| Crystal | Symmetry | System | Method | Remark | E_surf [J m⁻²] |
|---|---|---|---|---|---|
| SrCuBiS3 | P21/m | (010) surface, 5.9 Å film | DFT (PBEsol) | - | 0.70 |
| tetragonal IrPd3(100) | I4/mmm, #139 | slab thickness = 3.9 Å | PET-MAD-S 1.6 (machine-learned potential) | - | 1.90 |
| tetragonal PtAg3(100) | I4/mmm, #139 | slab thickness = 4.0 Å | MACE-MPA-0 (machine-learned potential) | - | 0.97 |
| monoclinic BaScAuTe3(110) | P2_1/m, #11 | slab thickness = 11.5 Å | DFT (r2SCAN) | - | 0.37 |
| tetragonal TiRh2Al(100) | I4/mmm, #139 | slab thickness = 6.2 Å | DFT (PBEsol) | - | 2.43 |
| tetragonal LaPdBi2(100) | P4/nmm, #129 | slab thickness = 9.3 Å | PET-OMat-S (machine-learned potential) | - | 0.59 |
| Ba2Sc2Sb2P | I4/mmm | (100) surface, 7.4 Å film | DFT (PBEsol) | - | 0.75 |
| rhombohedral Ta2NbWC3(11-20) | R3m, #160 | slab thickness = 4.6 Å | optPBE-vdW | doubtful: it includes the strain energy of another functional's geometry | 3.16 |
| orthorhombic HfZrVN3(010) | Imm2, #44 | slab thickness = 4.4 Å | DFT (r2SCAN) | - | 1.57 |
| NbCu2Zn3 | P4/mmm | (110) surface, 4.0 Å film | GAM | doubtful: it includes the strain energy of another functional's geometry | 1.56 |
| hexagonal MoRuGe(11-20) | P-6m2, #187 | slab thickness = 6.3 Å | rev-vdW-DF2 | doubtful: it includes the strain energy of another functional's geometry | 2.33 |
| tetragonal CoSn2(100) | I4/mcm, #140 | slab thickness = 12.6 Å | GAM | doubtful: it includes the strain energy of another functional's geometry | 1.23 |
| tetragonal TaCuZn2(110) | P4/mmm, #123 | slab thickness = 3.9 Å | DFT (r2SCAN) | - | 1.76 |
| Co5CuAl6 | Cmmm | (010) surface, 12.1 Å film | DFT (PBEsol) | - | 2.11 |
| rhombohedral Pd2Te3(11-20) | R-3, #148 | slab thickness = 10.6 Å | DFT (r2SCAN) | - | 0.38 |
| tetragonal SrPt2GaGe(100) | P4/nmm, #129 | slab thickness = 6.5 Å | DFT (r2SCAN) | - | 0.91 |
| tetragonal Sc3BC3(110) | P4/mmm, #123 | slab thickness = 11.7 Å | DFT-LDA | doubtful: it includes the strain energy of another functional's geometry | 1.51 |
| rhombohedral Ag2Cu7(11-20) | R-3, #148 | slab thickness = 9.1 Å | hybrid DFT (HSE06) | doubtful: it includes the strain energy of another functional's geometry | 1.19 |
| hexagonal SrAgCu(11-20) | P-6m2, #187 | slab thickness = 8.9 Å | DFT (r2SCAN) | - | 0.84 |
| rhombohedral YPt2Pd3(0001) | R-3m, #166 | slab thickness = 7.0 Å | hybrid DFT (HSE06) | doubtful: it includes the strain energy of another functional's geometry | 1.47 |
| Sr2Pd | I4/mcm | (101) surface, 5.1 Å film | DFT-LDA | - | 0.70 |
| Mo2Co3Si4 | Imm2 | (010) surface, 11.6 Å film | SOGGA | doubtful: it includes the strain energy of another functional's geometry | 2.70 |
| TiPo | P63/mmc | (10-10) surface, 12.9 Å film | r²SCAN+SOC | doubtful: it includes the strain energy of another functional's geometry | -0.11 |
| cubic Co4GaSe8(001) | F-43m, #216 | slab thickness = 5.0 Å | PET-OMat-S (machine-learned potential) | - | 0.21 |